Calculated properties

CoSi (space group P213), free-standing 1.1 nm thick (100) film, 20 atomic layers, both faces Co/Si-terminated and cut 0.87 Å above the next Co/Si layer, with 5.2 H atoms/nm² adsorbed in an ordered layer on the top face, 300 K, current along the more conductive in-plane <100> axis | PBEsol on rescaled r2SCAN geometries (remark: not checked against measurements; functionals differ widely on its moments) | width-normalized ballistic conductance at ΔE_F = -0.2 eV: 4.03 G₀/nm | width-normalized ballistic conductance at ΔE_F = -0.1 eV: 3.46 G₀/nm | width-normalized ballistic conductance at ΔE_F = +0.1 eV: 4.01 G₀/nm | width-normalized ballistic conductance at ΔE_F = +0.2 eV: 3.74 G₀/nm
NH3 overlayer on Al3Sc(111) with both Al and Sc exposed, cell cross-section 1.16 nm^2 | rev-vdW-DF2 (remark: not checked against measurements) | adsorption energy per adsorbate averaged over the adlayer, 0.9 per square nanometre, negative if bound: -1.03 eV | adsorption energy per adsorbate averaged over the adlayer, 3.4 per square nanometre, negative if bound: -0.90 eV | adsorption energy per adsorbate averaged over the adlayer, 4.3 per square nanometre, negative if bound: -0.74 eV | adsorption energy per adsorbate averaged over the adlayer, 5.2 per square nanometre, negative if bound: -0.62 eV
W(110) with adsorbed CH3CH(CH3)O | rev-vdW-DF2 (remark: this method missed its lab check) | formation energy E_f with respect to gaseous CH4, H2O and H2: 0.30 eV
oxygen vacancy in amorphous In–Ga–Zn–O (In:Ga:Zn = 10:1:1), Fermi level at the conduction band edge, relative to ½O2 | HISS (remark: a learned potential made the glass; not checked against measurements) | standard deviation among samples of the sum E_f(most stable site) + long-range E_m, charge +2: 0.29 eV